First-principles data

| Compound | Space group | Functional | Heat of formation [eV/atom] |
|---|---|---|---|
| C3H3BrN2O3 | P2_1/m | r²SCAN+D3(BJ) | -0.12 |